Simulation summary

Compound & Symmetry & Case & Functional & Remark & Net spin on the atom (in its Voronoi cell) [electrons] \\
\hline
diamond cubic Si & Fd-3m & In on Si's site next to Zn on Si's site, charge 0, spin 1/2, about Cs symmetry, nucleus: Si with 4 Si at 2.35 to 2.36 Å, 3.78 Å from the atom with the most spin, mean of 2 alike & PBEsol on HSE06 geometries & the cell is far too small for this state & 0.011 \\
beta-SiC & - & nitrogen–vacancy defect pair (NC–VC), 3C polytype, charge 0, spin 1/2, about Cs symmetry, nucleus: Si with 3 C at 1.87 to 1.92 Å and 1 Si at 2.64 Å, with the most spin, mean of 2 alike & r2SCAN on HSE06 geometries & - & 0.220 \\
monoclinic HfO2 & P21/c & La on Hf's site next to a vacancy of O, charge -2, spin 1/2, on the O site with 3 Hf at a mean 2.08 Å, about C1 symmetry, nucleus: Hf with 7 O at 2.10 to 2.24 Å, 3.27 Å from the atom with the most spin & DD-PBE0 on HSE06 geometries & - & 0.121 \\